DFT results

Au4VSc (space group P4/mmm), neutral v_Sc defect, cell size N_atoms = 24 by r²SCAN => N(E) within ~0.4 eV of EF 0.481 states/eV per atom, spin polarization ratio near the Fermi energy 18.08 %, total spin magnetic moment of the cell 8.793 μ_B, maximum site-projected spin moment 2.224 μ_B
BiLa3O (space group R-3m), H_O defect, 1 out of 9 by r²SCAN => N(E) within ~0.4 eV of EF 1.014 states/eV per atom
Ti5Mo3C2N2 (space group C2) by GGA-PBEsol => N(E) within ~0.4 eV of EF 0.650 states/eV per atom
NbTiSe (space group P4/nmm) by rev-vdW-DF2 => N(E) within ~0.4 eV of EF 0.646 states/eV per atom
Zr5TaN6 (space group Pm) by HSE => N(E) within ~0.4 eV of EF 0.253 states/eV per atom
La3CaSe4 (space group Pm-3m), neutral V_Ca defect, cell size N_atoms = 32 by GGA-PBEsol (remark: doubtful) => N(E) within ~0.4 eV of EF 0.463 states/eV per atom
lacunar spinel GaTi4S8, Br_S defect (3-fold site), doped with 3.12% bromine by GGA-PBEsol => N(E) within ~0.4 eV of EF 0.640 states/eV per atom
In3AgPtIrY3 (space group P3), Ni_Pt defect, 1 out of 6 by GGA-PBEsol => N(E) within ~0.4 eV of EF 0.567 states/eV per atom
Ta2HfC2 (space group Immm) by GGA-PBEsol => N(E) within ~0.4 eV of EF 0.315 states/eV per atom
Ba2LaN2 (space group C2/m) by vdW-DF2 => N(E) within ~0.4 eV of EF 0.351 states/eV per atom
RhIrMg4Ge2 (space group P-6m2) by r2SCAN+SOC (remark: doubtful) => N(E) within ~0.4 eV of EF 0.277 states/eV per atom
Zn2Ta (space group P6_3/mmc), In_Zn defect (6-fold site), 1 out of 24 by HSE => N(E) within ~0.4 eV of EF 0.347 states/eV per atom
HgCrF6 (space group R-3), Cd substituting for Hg, 1 in 4 by GGA-PBEsol => N(E) within ~0.4 eV of EF 0.491 states/eV per atom, spin polarization ratio near the Fermi energy 100 %, total spin magnetic moment of the cell 8 μ_B, maximum site-projected spin moment 1.697 μ_B
Ir6TiMg5 (space group Immm) by HISS => N(E) within ~0.4 eV of EF 0.299 states/eV per atom
BaSi2 (space group P6/mmm), Au substituting for Si, 6.25% Au by mBEEF => N(E) within ~0.4 eV of EF 0.440 states/eV per atom
Yb4As3 (space group I-43d), Sr substituting for Yb, 1 in 16 by r²SCAN => N(E) within ~0.4 eV of EF 0.620 states/eV per atom
VSn3S6Se2 (space group P2/m), In substituting for Sn (site 2 of 3), 1 in 6 by r²SCAN => N(E) within ~0.4 eV of EF 0.315 states/eV per atom, spin polarization ratio near the Fermi energy 48.31 %, total spin magnetic moment of the cell 1.323 μ_B, maximum site-projected spin moment 1.081 μ_B
GaMn4CuSe8 (space group I-4m2) by optB86b-vdW => N(E) within ~0.4 eV of EF 0.537 states/eV per atom, spin polarization ratio near the Fermi energy 32.95 %, maximum site-projected spin moment 3.698 μ_B
Al4CuPd2 (space group P4/mmm), In_Al defect, 1 out of 16 by r²SCAN => N(E) within ~0.4 eV of EF 0.288 states/eV per atom
NiBa2P (space group R3m), neutral Ni_P defect, cell size N_atoms = 28 by r2SCAN+rVV10 => N(E) within ~0.4 eV of EF 0.644 states/eV per atom
Ti4CN3 (space group P2/c) by HSE => N(E) within ~0.4 eV of EF 0.266 states/eV per atom
Hf4V4Si3Ge (space group Amm2) by r²SCAN => N(E) within ~0.4 eV of EF 0.522 states/eV per atom, enthalpy of mixing ΔH_mix from the I4/mmm end members HfVGe and HfVSi -0.763 meV/atom
D022 Pd3Ta (space group I4/mmm), Nb_Ta defect, 1 out of 9 by r²SCAN => N(E) within ~0.4 eV of EF 0.380 states/eV per atom
Al (space group I4/mmm), Sb_Al defect, 1 out of 36 by GGA-PBEsol => N(E) within ~0.4 eV of EF 0.398 states/eV per atom
RhRuTi2 (space group Fm-3m) by HSE => N(E) within ~0.4 eV of EF 0.665 states/eV per atom
MoWS2Te2 (space group P2_1/m) by r2SCAN+D3(BJ) => N(E) within ~0.4 eV of EF 0.289 states/eV per atom
Sc3Te2S2 (space group P-1), Se_S defect, 1 out of 10 by optB88-vdW => N(E) within ~0.4 eV of EF 0.351 states/eV per atom
SrRh2As2 (space group I4/mmm) by WC => N(E) within ~0.4 eV of EF 0.714 states/eV per atom
BiSb2Te4 (space group R-3m), neutral V_Te defect (6-fold site), cell size N_atoms = 28 by rev-vdW-DF2 => N(E) within ~0.4 eV of EF 0.245 states/eV per atom
fluorite-type In2Au, Ag_In defect, doped with 12.5% silver by WC => N(E) within ~0.4 eV of EF 0.373 states/eV per atom
Pt4SSe2Te5 (space group P3m1), neutral V_Pt defect (site 2 of 4), cell size N_atoms = 36 by r²SCAN (remark: doubtful: the average over energy may be far from the value at the Fermi level itself, and can even change the other way) => N(E) within ~0.4 eV of EF 0.318 states/eV per atom
NiIr4La2Ge3 (space group P-4m2), Au_Ir defect (site 1 of 3), 1 out of 12 by GGA-PBEsol => N(E) within ~0.4 eV of EF 0.690 states/eV per atom